Calculated properties

We ran r2SCAN on Zr3NiPt2Zn3 [P-62m, No. 189] and found that its per-atom electron population of the occupied Zn(3d) states is 9.9 and its E_F-referenced center of mass of the occupied Zn 3d partial DOS is -7.22 eV. We ran r2SCAN+U on FeScIrO6 [P-31c, No. 163] and found that its per-atom electron population of the occupied Fe(3d) states is 5.6, its VBM-referenced center of mass of the occupied Fe 3d partial DOS is -6.44 eV, its per-atom electron population of the occupied Sc(3d) states is 1.2, its VBM-referenced center of mass of the occupied Sc 3d partial DOS is -3.67 eV, its per-atom electron population of the occupied Ir(5d) states is 6.1 and its VBM-referenced center of mass of the occupied Ir 5d partial DOS is -5.26 eV. We ran r2SCAN on La5Au4Ga [P4/mmm, No. 123] and found that its per-atom electron population of the occupied Ga(4s) states is 1.2, its E_F-referenced center of mass of the occupied Ga 4s partial DOS is -5.93 eV, its per-atom electron population of the occupied Ga(4p) states is 2.0 and its E_F-referenced center of mass of the occupied Ga 4p partial DOS is -1.39 eV. We ran r2SCAN on V2Ir3Al [P4/mmm, No. 123] and found that its per-atom electron population of the occupied V(3d) states is 3.8, its E_F-referenced center of mass of the occupied V 3d partial DOS is -2.44 eV, its per-atom electron population of the occupied Ir(5d) states is 8.0, its E_F-referenced center of mass of the occupied Ir 5d partial DOS is -3.66 eV, its per-atom electron population of the occupied Al(3p) states is 2.3 and its E_F-referenced center of mass of the occupied Al 3p partial DOS is -5.11 eV. When Y6InSe3 [P21/m, No. 11] is calculated with r2SCAN+rVV10, the per-atom electron population of the occupied Y(4d) states is 2.1, the E_F-referenced center of mass of the occupied Y 4d partial DOS is -2.16 eV, the per-atom electron population of the occupied In(5s) states is 1.2, the E_F-referenced center of mass of the occupied In 5s partial DOS is -5.60 eV, the per-atom electron population of the occupied In(5p) states is 2.6 and the E_F-referenced center of mass of the occupied In 5p partial DOS is -1.52 eV. We ran r2SCAN on Ho3CuSiS7 [P63] and found that its per-atom electron population of the occupied Ho(5d) states is 1.8, its per-atom electron population of the occupied Cu(3d) states is 9.7, its VBM-referenced center of mass of the occupied Cu 3d partial DOS is -1.83 eV, its per-atom electron population of the occupied Si(3p) states is 2.2, its per-atom electron population of the occupied S(3p) states is 4.7 and its VBM-referenced center of mass of the occupied S 3p partial DOS is -2.85 eV. When Pd9Zn2Bi [P4/mmm, No. 123] is calculated with r2SCAN, the per-atom electron population of the occupied Bi(6p) states is 2.9 and the E_F-referenced center of mass of the occupied Bi 6p partial DOS is -4.52 eV. We ran r2SCAN+rVV10 on Ba5Ag2N2 [C2/m, No. 12] and found that its per-atom electron population of the occupied Ba(5p) states is 6.0, its E_F-referenced center of mass of the occupied Ba 5p partial DOS is -13.56 eV, its per-atom electron population of the occupied Ag(4d) states is 9.9, its E_F-referenced center of mass of the occupied Ag 4d partial DOS is -4.95 eV, its per-atom electron population of the occupied N(2p) states is 4.7 and its E_F-referenced center of mass of the occupied N 2p partial DOS is -1.40 eV. When Ni4Ge3As9 [Cm, No. 8] is calculated with r2SCAN, the per-atom electron population of the occupied As(4s) states is 1.7, the E_F-referenced center of mass of the occupied As 4s partial DOS is -11.36 eV, the per-atom electron population of the occupied As(4p) states is 3.3 and the E_F-referenced center of mass of the occupied As 4p partial DOS is -4.03 eV. When V2GaGe2 [Cmce, No. 64] is calculated with r2SCAN, the per-atom electron population of the occupied Ge(4s) states is 1.4, the E_F-referenced center of mass of the occupied Ge 4s partial DOS is -8.73 eV, the per-atom electron population of the occupied Ge(4p) states is 2.7 and the E_F-referenced center of mass of the occupied Ge 4p partial DOS is -3.57 eV. When Y3Mg3Pt2Cu [P-62m, No. 189] is calculated with r2SCAN, the per-atom electron population of the occupied Y(4d) states is 2.3, the E_F-referenced center of mass of the occupied Y 4d partial DOS is -2.25 eV, the per-atom electron population of the occupied Pt(5d) states is 9.1, the E_F-referenced center of mass of the occupied Pt 5d partial DOS is -3.53 eV, the per-atom electron population of the occupied Cu(3d) states is 9.8 and the E_F-referenced center of mass of the occupied Cu 3d partial DOS is -3.21 eV. When C12H28B10Si2 [C2/m, No. 12] is calculated with r2SCAN+rVV10, the per-atom electron population of the occupied H(1s) states is 0.8 and the VBM-referenced center of mass of the occupied H 1s partial DOS is -4.24 eV. When C15H17ClCuN2O2 [P-1, No. 2] is calculated with r2SCAN+rVV10, the per-atom electron population of the occupied N(2p) states is 3.6, the VBM-referenced center of mass of the occupied N 2p partial DOS is -5.36 eV, the per-atom electron population of the occupied H(1s) states is 0.6, the VBM-referenced center of mass of the occupied H 1s partial DOS is -5.78 eV, the per-atom electron population of the occupied Cu(3d) states is 9.3 and the VBM-referenced center of mass of the occupied Cu 3d partial DOS is -2.57 eV. We ran r2SCAN on SrRuIn4 [Cmcm, No. 63] and found that its per-atom electron population of the occupied Ru(4d) states is 7.7, its E_F-referenced center of mass of the occupied Ru 4d partial DOS is -1.52 eV, its per-atom electron population of the occupied In(5s) states is 1.2, its E_F-referenced center of mass of the occupied In 5s partial DOS is -5.30 eV, its per-atom electron population of the occupied In(5p) states is 2.1 and its E_F-referenced center of mass of the occupied In 5p partial DOS is -2.68 eV. We ran r2SCAN+rVV10 on C16H6CoN10 [P21/c, No. 14] and found that its per-atom electron population of the occupied Co(3d) states is 7.2, its VBM-referenced center of mass of the occupied Co 3d partial DOS is -2.17 eV, its per-atom electron population of the occupied C(2p) states is 2.4, its VBM-referenced center of mass of the occupied C 2p partial DOS is -5.84 eV, its per-atom electron population of the occupied N(2p) states is 3.5 and its VBM-referenced center of mass of the occupied N 2p partial DOS is -4.56 eV. When Mg2HfPd9 [P4/mmm] is calculated with r2SCAN, the per-atom electron population of the occupied Hf(5d) states is 2.7, the E_F-referenced center of mass of the occupied Hf 5d partial DOS is -3.14 eV, the per-atom electron population of the occupied Pd(4d) states is 9.4 and the E_F-referenced center of mass of the occupied Pd 4d partial DOS is -2.66 eV. We ran r2SCAN on Ta4AuSiC2 [P-6m2, No. 187] and found that its per-atom electron population of the occupied Ta(5d) states is 3.9, its E_F-referenced center of mass of the occupied Ta 5d partial DOS is -3.68 eV, its per-atom electron population of the occupied Au(5d) states is 9.5, its E_F-referenced center of mass of the occupied Au 5d partial DOS is -4.99 eV, its per-atom electron population of the occupied Si(3p) states is 2.9 and its E_F-referenced center of mass of the occupied Si 3p partial DOS is -3.57 eV. When Na2LiInI4 [Cmcm, No. 63] is calculated with r2SCAN+rVV10, the per-atom electron population of the occupied In(5s) states is 2.0, the VBM-referenced center of mass of the occupied In 5s partial DOS is -2.53 eV, the per-atom electron population of the occupied In(5p) states is 0.9, the per-atom electron population of the occupied I(5p) states is 5.6 and the VBM-referenced center of mass of the occupied I 5p partial DOS is -1.63 eV. We ran r2SCAN on Cu12ZnGe3 [P4/mmm, No. 123] and found that its per-atom electron population of the occupied Cu(3d) states is 9.8, its E_F-referenced center of mass of the occupied Cu 3d partial DOS is -3.36 eV, its per-atom electron population of the occupied Zn(3d) states is 10, its E_F-referenced center of mass of the occupied Zn 3d partial DOS is -7.72 eV, its per-atom electron population of the occupied Ge(4s) states is 1.6 and its E_F-referenced center of mass of the occupied Ge 4s partial DOS is -9.09 eV. When LaPd3Au2 [P6/mmm, No. 191] is calculated with r2SCAN, the per-atom electron population of the occupied La(5d) states is 1.9, the E_F-referenced center of mass of the occupied La 5d partial DOS is -3.26 eV, the per-atom electron population of the occupied La(4f) states is 0.2, the E_F-referenced center of mass of the occupied La 4f partial DOS is -2.50 eV, the per-atom electron population of the occupied Pd(4d) states is 9.4 and the E_F-referenced center of mass of the occupied Pd 4d partial DOS is -2.53 eV. We ran r2SCAN on HPC-Bi2O3 and found that its per-atom electron population of the occupied Bi(6s) states is 1.7, its VBM-referenced center of mass of the occupied Bi 6s partial DOS is -8.46 eV, its per-atom electron population of the occupied Bi(6p) states is 1.4, its VBM-referenced center of mass of the occupied Bi 6p partial DOS is -3.69 eV, its per-atom electron population of the occupied O(2p) states is 5.0 and its VBM-referenced center of mass of the occupied O 2p partial DOS is -2.51 eV. We ran r2SCAN on IrZn5 [Cmmm, No. 65] and found that its per-atom electron population of the occupied Ir(5d) states is 8.7, its E_F-referenced center of mass of the occupied Ir 5d partial DOS is -2.73 eV, its per-atom electron population of the occupied Zn(3d) states is 10 and its E_F-referenced center of mass of the occupied Zn 3d partial DOS is -7.85 eV. When BaAl4Sb2O12 [I4/m] is calculated with r2SCAN, the per-atom electron population of the occupied Ba(5p) states is 5.9, the VBM-referenced center of mass of the occupied Ba 5p partial DOS is -10.50 eV, the per-atom electron population of the occupied Al(3p) states is 0.7, the VBM-referenced center of mass of the occupied Al 3p partial DOS is -3.69 eV, the per-atom electron population of the occupied Sb(5s) states is 0.7 and the VBM-referenced center of mass of the occupied Sb 5s partial DOS is -7.94 eV. We ran r2SCAN+rVV10 on Rb2ZnBr4 [Pnma] and found that its per-atom electron population of the occupied Rb(4p) states is 6.0, its VBM-referenced center of mass of the occupied Rb 4p partial DOS is -9.30 eV, its per-atom electron population of the occupied Zn(3d) states is 10, its VBM-referenced center of mass of the occupied Zn 3d partial DOS is -5.36 eV, its per-atom electron population of the occupied Br(4p) states is 5.7 and its VBM-referenced center of mass of the occupied Br 4p partial DOS is -1.17 eV.